First-principles data

When KBaAs in F-43m (on the lattice of KBaSb) is calculated with DFT (PBEsol), the bulk modulus is 12 GPa. We ran DFT (PBEsol) on Th2NAsO in Cm and found that its bulk modulus is 137 GPa. We ran HSE12 on SrCuZnGe2 in I-4m2 and found that its bulk modulus is 69 GPa. We ran DFT (r2SCAN) on the Au-Bi compound Au$_2$Bi$_3$ in P6$_3$/mmc, No. 194 and found that its bulk modulus is 76 GPa. When Fe2PtAgNi4 in P4/mmm is calculated with EAM (force field), the bulk modulus is 132 GPa. When the cesium niobium oxide Cs$_3$NbO$_8$ in I$\bar{4}$2m, No. 121 is calculated with DFT (PBEsol), the bulk modulus is 30 GPa. When Al$_2$Ga$_2$S$_5$Se in C2, No. 5 is calculated with PET-OMat-S+D3(BJ) (machine-learned potential), the bulk modulus is 91 GPa. When BePbPSb in Cc, No. 9 (using the BeSnPSb cell parameters) is calculated with DFT (r2SCAN), the bulk modulus is 68 GPa.